Relaxed structures from a DFT study of these cases:
- 3-hexyne adsorbed on a disordered RuO2 layer on Ru(0001), with 3.8 OH per nm² (a model of ruthenium's native oxide)
- the reaction hexyne → C6H10* (in which the surface's O-H bond parts; hexyne = 3-hexyne) on a disordered RuO2 layer on Ru(0001), with 3.8 OH per nm² (a model of ruthenium's native oxide)
- the reaction hexyne → C6H10* (in which its C bonds to the surface's O; hexyne = 3-hexyne) on a disordered RuO2 layer on Ru(0001), with 3.8 OH per nm² (a model of ruthenium's native oxide)
- the reaction hexyne → C6H9* + H* (by C-H scission; hexyne = 3-hexyne) on a disordered RuO2 layer on Ru(0001), with 3.8 OH per nm² (a model of ruthenium's native oxide)
- the reaction O-H* + hexyne → O-(hexyne·H)* (hexyne = 3-hexyne) on a disordered RuO2 layer on Ru(0001), with 3.8 OH per nm² (a model of ruthenium's native oxide)

They can include metastable forms and reference structures, such as a clean host or a free molecule. Learned potentials proposed many of the starting structures, and made any amorphous part.

A slab (C6H16O35Ru91, net moment 6 μB), relaxed in r2SCAN+rVV10 with the first 25 atoms held:
148
Lattice="13.485 0 0 -6.7425 11.6784 0 0 0 32.5" pbc="T T F"
Ru 1.348 0.779 6
Ru 4.045 0.779 6
Ru 6.742 0.779 6
Ru 9.44 0.779 6
Ru 12.136 0.779 6
Ru 0 3.114 6
Ru 2.697 3.114 6
Ru 5.394 3.114 6
Ru 8.091 3.114 6
Ru 10.788 3.114 6
Ru -1.348 5.45 6
Ru 1.348 5.45 6
Ru 4.045 5.45 6
Ru 6.742 5.45 6
Ru 9.44 5.45 6
Ru -2.697 7.786 6
Ru 0 7.786 6
Ru 2.697 7.786 6
Ru 5.394 7.786 6
Ru 8.091 7.786 6
Ru -4.045 10.121 6
Ru -1.348 10.121 6
Ru 1.348 10.121 6
Ru 4.045 10.121 6
Ru 6.742 10.121 6
Ru 5.385 1.56 8.027
Ru 1.344 3.894 8.031
Ru 9.426 3.877 8.029
Ru -2.678 6.223 8.023
Ru -0.024 6.24 8.038
Ru 2.725 6.235 8.049
Ru 8.085 6.246 8.04
Ru -4.043 8.547 8.049
Ru -1.354 8.565 8.045
Ru 1.349 8.565 8.032
Ru 6.747 8.563 8.022
Ru -5.37 10.914 8.035
Ru -2.707 10.896 8.038
Ru 0.01 1.544 8.06
Ru 8.099 1.545 8.074
Ru 10.782 1.534 8.075
Ru 2.675 1.569 8.073
Ru -1.357 3.894 8.063
Ru 4.044 3.899 8.061
Ru 6.75 3.874 8.054
Ru 5.399 6.219 8.058
Ru 4.069 8.592 8.068
Ru -0.005 10.895 8.058
Ru 2.712 10.883 8.092
Ru 5.39 10.907 8.058
Ru 9.439 5.417 10.03
Ru 1.342 5.527 10.028
Ru 6.825 10.218 10.05
Ru 6.678 0.748 10.105
Ru 4.038 0.863 10.114
Ru 5.399 3.084 10.109
Ru 10.734 3.079 10.066
Ru -0.025 3.176 10.078
Ru 6.763 5.398 10.086
Ru -2.699 7.719 10.093
Ru -0.024 7.798 10.108
Ru 2.767 7.794 10.099
Ru 8.158 7.789 10.143
Ru 1.244 10.028 10.133
Ru -3.969 10.061 10.12
Ru -1.306 10.133 10.132
Ru 1.314 0.815 10.183
Ru 12.176 0.826 10.166
Ru 9.431 0.857 10.215
Ru 8.093 3.034 10.152
Ru 2.62 3.164 10.163
Ru -1.304 5.446 10.205
Ru 4.086 5.464 10.151
Ru 5.419 7.708 10.15
Ru 4.236 10.063 10.273
O 2.584 10.746 11.389
O -0.651 4.235 11.768
O 9.064 2.154 11.903
O 9.496 5.028 11.934
O -2.84 9.802 11.869
O 6.543 0.55 12.012
O 3.996 1.294 11.998
O 1.165 6.04 11.981
O 11.893 1.168 12.065
O 2.261 3.423 12.109
O 6.713 5.056 12.06
O 5.622 7.474 12.074
O 2.966 7.93 12.075
O 1.28 0.98 12.224
O 8.431 7.639 12.162
Ru 6.803 8.972 12.241
O 5.056 9.989 12.204
Ru 4.15 3.236 12.383
O 4.098 5.282 12.367
Ru 6.449 11.429 12.408
Ru -3.935 11.494 12.39
Ru 1.649 9.316 12.631
Ru 7.078 2.34 12.691
Ru -2.186 5.412 12.749
Ru -0.325 7.428 12.657
Ru -3.042 7.938 12.656
Ru -0.874 10.361 12.736
O -5.465 10.297 12.977
Ru 8.15 5.771 13.15
Ru 0.837 4.486 13.155
Ru 2.622 6.421 13.253
Ru 5.701 6.039 13.444
O 5.468 2.711 13.547
O 11.061 3.657 13.611
O -1.469 8.637 13.59
O 0.713 10.509 13.747
O 8.011 3.915 13.789
O -0.552 5.779 13.794
O -3.465 6.413 13.824
O 1.246 7.797 13.801
Ru 9.531 2.554 13.923
O 0.207 2.949 13.909
O -2.456 11.225 13.865
H 7.91 0.362 13.999
H 4.574 0.439 14.113
Ru 12.077 1.981 14.102
O 7.937 1.342 14.191
O 12.61 0.26 14.254
O 7.166 6.904 14.338
O 4.201 6.965 14.47
O 2.234 4.877 14.6
H 6.278 4.196 14.938
O 5.551 4.839 14.926
H 4.159 6.467 15.302
H 1.783 5.208 15.388
H 9.384 0.207 15.86
O 9.659 2.832 15.861
H -1.845 4.513 15.928
C 10.629 1.944 16.023
C 11.982 2.41 16.172
H 4.335 11.545 16.24
H -0.187 4.075 16.316
C 10.246 0.545 16.437
C -1.233 3.847 16.538
H -0.834 1.68 16.628
C 9.892 0.56 17.929
C -1.526 4.089 18.019
H 9.059 1.236 18.12
H 10.907 3.899 18.237
H -1.308 5.124 18.29
H 2.862 11.237 18.252
H 10.743 0.882 18.532
H -0.922 3.438 18.655

A slab (C6H16O35Ru91, net moment 4.6 μB), relaxed in r2SCAN+rVV10 with the first 25 atoms held:
148
Lattice="13.485 0 0 -6.7425 11.6784 0 0 0 32.5" pbc="T T F"
Ru 1.348 0.779 6
Ru 4.045 0.779 6
Ru 6.742 0.779 6
Ru 9.439 0.779 6
Ru 12.136 0.779 6
Ru 0 3.114 6
Ru 2.697 3.114 6
Ru 5.394 3.114 6
Ru 8.091 3.114 6
Ru 10.788 3.114 6
Ru -1.349 5.45 6
Ru 1.348 5.45 6
Ru 4.045 5.45 6
Ru 6.742 5.45 6
Ru 9.439 5.45 6
Ru -2.697 7.786 6
Ru 0 7.786 6
Ru 2.697 7.786 6
Ru 5.394 7.786 6
Ru 8.091 7.786 6
Ru -4.046 10.121 6
Ru -1.349 10.121 6
Ru 1.348 10.121 6
Ru 4.045 10.121 6
Ru 6.742 10.121 6
Ru 5.385 1.564 8.046
Ru 1.339 3.892 8.019
Ru 4.033 3.892 8.047
Ru 9.432 3.882 8.012
Ru -2.683 6.23 8.029
Ru -0.022 6.243 8.03
Ru 1.354 8.563 8.024
Ru 6.745 8.561 8.016
Ru -5.378 10.901 8.041
Ru -2.697 10.91 8.045
Ru -0.001 10.9 8.042
Ru 0.004 1.537 8.067
Ru 10.786 1.542 8.068
Ru 2.676 1.57 8.062
Ru 8.1 1.55 8.058
Ru -1.361 3.893 8.051
Ru 6.743 3.884 8.057
Ru 2.731 6.235 8.052
Ru 5.407 6.202 8.071
Ru 8.074 6.239 8.059
Ru -4.041 8.557 8.078
Ru -1.357 8.565 8.054
Ru 4.07 8.585 8.069
Ru 2.717 10.891 8.091
Ru 5.396 10.91 8.078
Ru 9.435 5.42 10.042
Ru 1.341 5.514 10.019
Ru 1.355 0.761 10.133
Ru 4.004 0.83 10.118
Ru 6.697 0.75 10.099
Ru 5.394 3.083 10.124
Ru 8.08 3.055 10.106
Ru 10.741 3.091 10.05
Ru -0.037 3.186 10.063
Ru 6.763 5.357 10.143
Ru -2.668 7.731 10.138
Ru 5.413 7.683 10.143
Ru -0.007 7.804 10.106
Ru 2.776 7.777 10.108
Ru 8.151 7.771 10.141
Ru 1.257 10.033 10.119
Ru -3.954 10.118 10.134
Ru -1.294 10.15 10.102
Ru 6.814 10.222 10.082
Ru 12.171 0.816 10.187
Ru 9.437 0.853 10.188
Ru 2.59 3.142 10.153
Ru -1.307 5.427 10.151
Ru 4.089 5.425 10.157
Ru 4.234 10.04 10.275
O 2.613 10.767 11.361
O -0.617 4.209 11.758
O 8.919 2.186 11.937
O 6.623 0.528 12.008
O 9.451 5.1 11.958
O 1.176 6.029 11.979
O 5.625 7.334 12.044
O -3.026 10.094 11.976
O 3.911 1.165 12.089
O 2.175 3.372 12.117
O 8.35 7.636 12.144
O 3.023 7.856 12.069
O 1.244 0.76 12.177
O 11.835 1.105 12.193
Ru 6.732 8.869 12.242
O 4.963 9.889 12.236
Ru 4.049 3.15 12.341
O 6.858 4.77 12.28
Ru 6.878 2.43 12.409
O 4.112 5.195 12.407
Ru 6.39 11.297 12.41
Ru -0.281 7.47 12.609
Ru -3.165 8.166 12.626
Ru 1.734 9.295 12.584
Ru -2.215 5.523 12.682
Ru -0.816 10.398 12.708
O -5.622 10.181 13.09
Ru -4.008 11.581 13.061
Ru 0.79 4.517 13.157
Ru 8.192 5.85 13.262
Ru 2.626 6.386 13.253
O 10.978 3.745 13.387
O 5.37 2.686 13.486
Ru 5.73 5.925 13.485
O -1.486 8.671 13.471
O -0.583 5.834 13.745
O 0.77 10.471 13.681
Ru 11.996 2.095 13.819
Ru 9.293 2.801 13.775
O -3.43 6.596 13.759
O 1.278 7.784 13.764
O 0.081 2.969 14.05
H 7.784 0.735 14.067
O -2.071 11.189 14.052
H 4.982 0.414 14.219
O 7.651 1.695 14.202
O 7.058 7.003 14.343
O 12.691 0.243 14.408
O 8.388 4.282 14.361
O 4.227 6.906 14.449
H 3.043 3.169 14.676
O 2.065 5.031 14.712
H 5.18 11.44 14.743
C 2.629 1.081 14.778
O 10.493 1.923 14.909
H -4.336 8.811 14.863
H 6.365 4.133 15.012
O 5.609 4.74 14.981
C -4.614 11.62 15.026
H 4.164 6.468 15.311
C 3.144 2.325 15.359
H 1.516 5.495 15.361
H 4.22 2.221 15.532
H 7.327 10.307 15.562
C -4.277 9.283 15.847
C -5.14 10.545 15.87
H -3.232 9.5 16.063
H 1.357 2.793 16.486
H -4.657 8.556 16.564
C 2.422 2.649 16.666
H -5.197 10.954 16.886
H 2.838 3.563 17.09
H 2.548 1.844 17.392

A slab (C6H16O35Ru91, net moment 1.9 μB), relaxed in r2SCAN+rVV10 with the first 25 atoms held:
148
Lattice="13.485 0 0 -6.7425 11.6784 0 0 0 32.5" pbc="T T F"
Ru 1.348 0.779 6
Ru 4.045 0.779 6
Ru 6.742 0.779 6
Ru 9.44 0.779 6
Ru 12.136 0.779 6
Ru 0 3.114 6
Ru 2.697 3.114 6
Ru 5.394 3.114 6
Ru 8.091 3.114 6
Ru 10.788 3.114 6
Ru -1.348 5.45 6
Ru 1.348 5.45 6
Ru 4.045 5.45 6
Ru 6.742 5.45 6
Ru 9.44 5.45 6
Ru -2.697 7.786 6
Ru 0 7.786 6
Ru 2.697 7.786 6
Ru 5.394 7.786 6
Ru 8.091 7.786 6
Ru -4.045 10.121 6
Ru -1.348 10.121 6
Ru 1.348 10.121 6
Ru 4.045 10.121 6
Ru 6.742 10.121 6
Ru 5.387 1.552 8.019
Ru 1.338 3.899 8.031
Ru 4.035 3.896 8.041
Ru 6.749 3.889 8.046
Ru 9.435 3.882 8.017
Ru -2.68 6.228 8.022
Ru -0.016 6.245 8.031
Ru -4.046 8.546 8.047
Ru -1.346 8.569 8.049
Ru 1.356 8.564 8.037
Ru 6.747 8.557 8.018
Ru -5.378 10.918 8.039
Ru -2.702 10.886 8.04
Ru 0.003 1.54 8.066
Ru 8.095 1.545 8.061
Ru 10.779 1.546 8.073
Ru 2.665 1.568 8.068
Ru -1.362 3.894 8.055
Ru 2.735 6.228 8.058
Ru 5.406 6.205 8.084
Ru 8.074 6.239 8.06
Ru 4.074 8.588 8.067
Ru -0.002 10.89 8.066
Ru 2.715 10.888 8.104
Ru 5.39 10.915 8.07
Ru 9.442 5.432 10.036
Ru 1.338 5.527 10.03
Ru 6.68 0.755 10.111
Ru 4.028 0.875 10.093
Ru 5.461 3.061 10.085
Ru 8.088 3.056 10.099
Ru 10.743 3.097 10.06
Ru -0.041 3.192 10.076
Ru 2.559 3.159 10.149
Ru -2.69 7.742 10.091
Ru 5.432 7.702 10.144
Ru -0.015 7.796 10.113
Ru 2.779 7.786 10.098
Ru 8.168 7.78 10.149
Ru 1.253 10.027 10.147
Ru -3.996 10.075 10.108
Ru 6.816 10.252 10.059
Ru 1.314 0.836 10.217
Ru 12.161 0.813 10.178
Ru 9.424 0.854 10.198
Ru -1.303 5.439 10.164
Ru 6.776 5.36 10.151
Ru 4.116 5.451 10.193
Ru -1.299 10.12 10.165
Ru 4.25 10.056 10.283
O 2.607 10.78 11.385
O -0.581 4.278 11.776
O -2.735 9.9 11.828
O 8.775 2.24 11.932
O 9.478 5.123 11.945
O 6.515 0.633 12.041
O 4.006 1.355 11.958
O 1.202 6.091 12.001
O 2.229 3.481 12.12
O 5.711 7.424 12.063
O 2.983 7.999 12.072
O 1.298 1.04 12.25
O 11.889 1.122 12.204
Ru 4.152 3.337 12.174
O 8.428 7.665 12.184
Ru 6.843 8.968 12.238
O 5.091 9.975 12.25
O 6.876 4.835 12.315
O 4.215 5.331 12.398
Ru 6.531 11.39 12.387
Ru -3.9 11.55 12.353
Ru 6.78 2.544 12.505
Ru -2.997 8.047 12.632
Ru -2.148 5.494 12.697
Ru -0.272 7.504 12.674
Ru 1.667 9.396 12.665
Ru -0.827 10.486 12.778
O -5.378 10.297 12.911
Ru 0.873 4.559 13.157
Ru 2.671 6.475 13.242
O 10.966 3.658 13.259
Ru 8.287 5.863 13.283
Ru 5.773 6.064 13.456
O -1.431 8.721 13.576
Ru 12.056 2.108 13.812
O 5.152 2.682 13.76
Ru 9.273 2.786 13.756
O -0.552 5.844 13.777
O -3.377 6.528 13.819
O 1.303 7.847 13.821
O 0.747 10.603 13.783
O -2.436 11.331 13.861
O 0.105 3.044 14.048
H 4.566 0.57 14.064
H 7.686 0.786 14.108
H 4.392 8.056 14.14
O 7.602 1.755 14.241
O 12.896 0.304 14.401
H 5.352 3.389 14.424
O 8.442 4.29 14.366
O 4.293 7.122 14.384
O 2.334 4.909 14.574
O 7.147 6.957 14.705
H 5.449 11.452 14.793
O 10.518 1.917 14.864
O 5.714 4.849 15.038
H 1.956 5.24 15.399
C 7.056 6.467 15.973
H -3.737 7.262 16.037
C 6.307 5.323 16.118
H 6.818 2.653 16.462
H 7.612 8.29 16.848
C 9.312 6.966 16.99
C 7.799 7.224 17.011
H 9.526 5.906 17.137
C 7.031 3.267 17.338
H 8.087 3.54 17.297
H 5.095 4.228 17.44
C 6.146 4.52 17.362
H -3.684 7.533 17.782
H 7.392 6.973 17.992
H 6.862 2.667 18.233
H 6.383 5.132 18.233

A slab (C6H16O35Ru91, net moment 2.9 μB), relaxed in r2SCAN+rVV10 with the first 25 atoms held:
148
Lattice="13.485 0 0 -6.7425 11.6784 0 0 0 32.5" pbc="T T F"
Ru 1.348 0.779 6
Ru 4.045 0.779 6
Ru 6.742 0.779 6
Ru 9.44 0.779 6
Ru 12.136 0.779 6
Ru 0 3.114 6
Ru 2.697 3.114 6
Ru 5.394 3.114 6
Ru 8.091 3.114 6
Ru 10.788 3.114 6
Ru -1.348 5.45 6
Ru 1.348 5.45 6
Ru 4.045 5.45 6
Ru 6.742 5.45 6
Ru 9.44 5.45 6
Ru -2.697 7.786 6
Ru 0 7.786 6
Ru 2.697 7.786 6
Ru 5.394 7.786 6
Ru 8.091 7.786 6
Ru -4.045 10.121 6
Ru -1.348 10.121 6
Ru 1.348 10.121 6
Ru 4.045 10.121 6
Ru 6.742 10.121 6
Ru 5.387 1.553 8.02
Ru 1.338 3.9 8.031
Ru 4.035 3.896 8.042
Ru 6.749 3.888 8.046
Ru 9.434 3.881 8.015
Ru -2.68 6.229 8.022
Ru -0.015 6.244 8.032
Ru -4.045 8.546 8.047
Ru 1.356 8.564 8.037
Ru 6.746 8.556 8.018
Ru -5.377 10.918 8.038
Ru -2.701 10.887 8.041
Ru 0.005 1.539 8.066
Ru 8.095 1.546 8.06
Ru 10.779 1.547 8.073
Ru 2.665 1.567 8.07
Ru -1.362 3.894 8.054
Ru 2.735 6.228 8.059
Ru 5.405 6.206 8.086
Ru 8.073 6.24 8.059
Ru -1.346 8.568 8.05
Ru 4.075 8.587 8.066
Ru -0.002 10.89 8.066
Ru 2.714 10.888 8.102
Ru 5.39 10.915 8.068
Ru 9.444 5.432 10.032
Ru 1.338 5.529 10.034
Ru 6.681 0.755 10.111
Ru 4.029 0.875 10.096
Ru 5.462 3.061 10.087
Ru 8.087 3.056 10.098
Ru 10.743 3.098 10.06
Ru -0.041 3.193 10.075
Ru 2.56 3.159 10.149
Ru 6.776 5.36 10.15
Ru -2.692 7.743 10.091
Ru -0.014 7.797 10.115
Ru 2.778 7.786 10.096
Ru 8.166 7.781 10.147
Ru 1.253 10.027 10.149
Ru -3.994 10.074 10.108
Ru 6.818 10.252 10.055
Ru 1.314 0.836 10.228
Ru 12.161 0.812 10.174
Ru 9.425 0.855 10.196
Ru -1.304 5.439 10.164
Ru 4.115 5.45 10.197
Ru 5.432 7.701 10.151
Ru -1.3 10.12 10.164
Ru 4.253 10.058 10.279
O 2.61 10.781 11.383
O -0.576 4.281 11.773
O -2.736 9.898 11.829
O 8.782 2.23 11.928
O 9.492 5.122 11.939
O 6.52 0.627 12.042
O 4.008 1.355 11.964
O 1.198 6.104 12.006
O 2.231 3.483 12.12
O 5.697 7.424 12.073
O 2.981 7.993 12.063
O 11.893 1.124 12.197
Ru 4.152 3.339 12.179
O 8.424 7.666 12.178
Ru 6.828 8.966 12.238
O 5.09 9.991 12.225
O 1.302 1.048 12.259
O 6.875 4.839 12.306
O 4.214 5.329 12.412
Ru 6.538 11.393 12.377
Ru -3.9 11.55 12.352
Ru 6.787 2.538 12.502
Ru -2.999 8.048 12.639
Ru -2.143 5.5 12.702
Ru -0.272 7.511 12.682
Ru 1.681 9.397 12.666
Ru -0.821 10.48 12.78
O -5.38 10.292 12.907
Ru 0.874 4.559 13.152
Ru 2.675 6.487 13.245
O 10.973 3.661 13.265
Ru 8.291 5.864 13.264
Ru 5.783 6.061 13.464
O -1.435 8.722 13.587
Ru 9.28 2.78 13.748
Ru 12.057 2.104 13.809
O 5.165 2.698 13.762
O -0.546 5.846 13.783
O -3.379 6.529 13.827
O 1.307 7.852 13.824
O 0.752 10.598 13.785
O -2.428 11.326 13.862
O 0.103 3.046 14.041
H 4.574 0.564 14.067
H 7.691 0.782 14.108
O 7.609 1.751 14.239
O 8.442 4.284 14.344
O 12.89 0.294 14.391
H 5.381 3.401 14.426
O 4.297 7.09 14.399
O 2.299 4.942 14.606
O 7.178 6.964 14.661
H 5.444 11.43 14.769
O 10.518 1.907 14.858
O 5.75 4.86 15.075
H 4.206 6.758 15.303
H 1.843 5.274 15.39
C 7.175 6.46 15.932
H 7.905 9.138 15.93
C 6.419 5.335 16.123
H 7.056 2.694 16.489
H 9.101 7.025 16.548
C 8.065 7.185 16.874
C 7.782 8.69 16.917
H 8.302 3.65 17.285
H 6.763 8.886 17.256
C 7.261 3.328 17.352
C 6.321 4.539 17.38
H 5.286 4.2 17.485
H -5.013 9.188 17.599
H 7.976 6.743 17.868
H 6.545 5.174 18.238
H 7.14 2.733 18.259
